Simulation summary

formula & case & functional & remark & core-level O 1s binding-energy shift (relative to its element's mean in the defect-free film) [eV] \\
\hline
amorphous InGaZnO4 of low density (5.53 g/cm³) & O atom (neighbours Ga at 1.83 Å (which has 4 O), Ga at 1.92 Å (4 O), In at 2.06 Å (5 O); 1.38 Å from the defect) at an O vacancy (charge +2; the missing O was bonded to 1 In, 2 Ga and 1 Zn; nearest metals Ga at 2.1 Å, Ga at 2.2 Å, In at 2.5 Å, Zn at 2.8 Å and Ga at 3.7 Å) & r2SCAN ΔSCF & not checked against measurements; a learned potential made the glass; without the cell's charged background, about 0.2 eV higher per unit of positive charge & 0.73 \\